DFT results

VMoP2 (P-3m1, #164) by r²SCAN -> number of electrons in occupied 3d states per V atom 4.1, occupied V 3d band center relative to the Fermi level -2.37 eV, number of electrons in occupied 4d states per Mo atom 5.5, occupied Mo 4d band center relative to the Fermi level -3.28 eV, number of electrons in occupied 3p states per P atom 3.5, occupied P 3p band center relative to the Fermi level -4.59 eV
Ag3BrCl2 (Cc, #9) by r2SCAN+rVV10 -> conduction-band density-of-states effective mass 0.28 m₀, effective density of states in the conduction band at room temperature 3.7e+18 cm⁻³, ΔE to next CB 2.02 eV, effective mass of holes 2.7 m₀, DOS effective mass m*_DOS (holes) 6.5 m₀, effective valence band density of states (300 K) 4.1e+20 cm⁻³
BaAu3Ga (I4mm) by r²SCAN -> unscreened Drude ħω_p 4.11 eV, smallest eigenvalue of the unscreened plasma frequency tensor 3.39 eV, first (lowest) plasmon energy 9.70 eV, solar absorptance at zero transmittance 38 %, T_lum (film thickness 10 nm) 24 %, width of the energy range where the principal components of Re ε differ in sign 0.00 eV
Fr2K2OI2 (I4/mmm, #139) by r2SCAN+rVV10 -> number of electrons in occupied 3p states per K atom 6.0, normalized first moment of the occupied K 3p projected density of states about the VBM -13.92 eV, number of electrons in occupied 2p states per O atom 5.4, normalized first moment of the occupied O 2p projected density of states about the VBM -0.28 eV, number of electrons in occupied 5p states per I atom 5.7, normalized first moment of the occupied I 5p projected density of states about the VBM -3.18 eV
ZnNi3(P2O7)2 (P21/c, #14) by r2SCAN+U -> maximum spin moment within an atomic sphere 1.73 Bohr magnetons, mean spin-splitting energy over the uppermost 1 eV of the occupied bands 0.015 eV, average spin splitting within 1 eV above the conduction band minimum 0.006 eV, energy change from the most favourable altermagnetic order to the most favourable competing order 0.4 meV per magnetic atom
SrOsO3 (C2/m, #12) by r²SCAN -> average net Bader charge per Sr atom 1.67 e, average net Bader charge per Os atom 1.73 e, average net Bader charge per O atom -1.13 e
YSc5Ni2 (Cmcm, #63) by r²SCAN -> orbital-resolved DOS at E_F for Y 4d (eV⁻¹ per Y atom) 0.87, orbital-resolved DOS at E_F for Sc 3d (eV⁻¹ per Sc atom) 0.94, orbital-resolved DOS at E_F for Ni 3d (eV⁻¹ per Ni atom) 0.30
Ti5Re4Rh (P4/mmm) by r²SCAN -> mean Bader basin volume V_Bader of Ti 9.1 Å3, mean Bader basin volume V_Bader of Re 20.9 Å3, mean Bader basin volume V_Bader of Rh 20.1 Å3
Ba3Nb2VO9 (P-3m1) by r2SCAN+U -> B/G ratio 1.53, longitudinal sound velocity 6.53 km s⁻¹, speed of sound (transverse waves) 3.86 km s⁻¹, average sound velocity 4.28 km s⁻¹, Debye temperature (Θ_D) 533 K, minimal lattice thermal conductivity (k_min) 1.4 W m-1 K-1
Cu2V7S12 (P-1) by r²SCAN -> mean Bader basin volume V_Bader of Cu 10.9 Å3, mean Bader basin volume V_Bader of V 9.5 Å3, mean Bader basin volume V_Bader of S 21.6 Å3
ZrTiTe4 (C2/m) by r2SCAN+rVV10 -> unscreened Drude ħω_p 2.21 eV, smallest eigenvalue of the unscreened plasma frequency tensor 1.52 eV, first (lowest) plasmon energy 17.30 eV, solar absorptance at zero transmittance 57 %, T_lum (film thickness 10 nm) 51 %, width of the energy range where the principal components of Re ε differ in sign 0.02 eV
CaCuGe2O6 (C2/c) by r²SCAN -> hole effective mass at 7° from the a axis 2.5 m₀, m_h* along b 3.5 m₀, hole effective mass m_h* at 7° from the (001) normal 19 m₀
K2UAs2Se6 (P-1, #2) by r2SCAN+rVV10 -> absolute value of the nuclear quadrupole coupling constant of arsenic 77.2 MHz, highest ν_NQR(As) 39.0 MHz
C6H8Cl2CuN2 (C2/m) by r2SCAN+rVV10 -> average net Bader charge per N atom -1.29 e, average net Bader charge per H atom 0.08 e, average net Bader charge per Cu atom 1.03 e, average net Bader charge per C atom 0.36 e, average net Bader charge per Cl atom -0.63 e
Sr3Ga2Ge2 (Immm, #71) by r²SCAN -> plasma frequency 2.44 eV, rms band velocity at the Fermi level 4.89 ×10⁵ m/s, electrical resistivity times electron MFP 42.3 ×10⁻¹⁶ Ω m², ħω_p,min 0.98 eV, Drude plasma energy (maximum over directions) 3.08 eV, ρλ product along the best axis 25.4 ×10⁻¹⁶ Ω m²
SrNi2Cu (R-3m, #166) by r²SCAN -> absolute value of the nuclear quadrupole coupling constant of nickel 4.91 MHz, highest ν_NQR(Ni) 2.46 MHz, principal component of the electric field gradient at the copper site 3.62 ×10²¹ V/m², Cu quadrupolar asymmetry parameter η_Q 0.00, absolute value of the nuclear quadrupole coupling constant of copper 19.3 MHz, highest ν_NQR(Cu) 9.63 MHz